Calculated properties

In2TeSe4 in No. 87, antimony-for-tellurium substitution (SbTe), at the allowed chemical potentials that minimize its formation energy by r²SCAN+rVV10 with HSE06 band edges => charge-state +1 formation energy (E_F at the VB maximum) -0.06 eV, charge-state 0 formation energy (E_F at the VB maximum) 1.00 eV, charge-state -1 formation energy (E_F at the VB maximum) 2.71 eV
gallium arsenide, sodium-for-gallium substitution (NaGa), at the allowed chemical potentials that minimize its formation energy by r²SCAN with HSE06 band edges (remark: further charges may be stable) => charge-state 0 formation energy (E_F at the VB maximum) 2.55 eV, charge-state -1 formation energy (E_F at the VB maximum) 2.87 eV, charge-state -2 formation energy (E_F at the VB maximum) 3.55 eV
CdAlSbS in R3m, O on Sb's site, in the growth that favours it most by r²SCAN+rVV10 with HSE06 band edges => charge-state +1 formation energy (E_F at the VB maximum) 2.12 eV, charge-state 0 formation energy (E_F at the VB maximum) 3.09 eV, charge-state -1 formation energy (E_F at the VB maximum) 3.84 eV
Cu2MgO4 in I41/a, Al on Mg's site, in equilibrium with the phases into which the crystal would decompose by r²SCAN with HSE06 band edges => charge-state +1 formation energy (E_F at the VB maximum) -0.21 eV, charge-state 0 formation energy (E_F at the VB maximum) 1.79 eV